First-principles data

triply charged cation [Rh(C₂H₇NO)(H₂O)₄]³⁺ in water, octahedral, singlet, ligand bound by 1 alcohol OH and 1 amine N, protonated at coordinated alcohol O; ligand, in any protonation state: ethanolamine by B3LYP-D4/C-PCM with 12 explicit outer waters → mean bond length from Rh to the ligand's amine N 2.029 Å, mean bond length from Rh to the ligand's alcohol OH 2.055 Å, mean bond length from Rh to water 2.068 Å, number of hydrogen bonds donated to the outer waters 10, number of hydrogen bonds accepted from the outer waters 3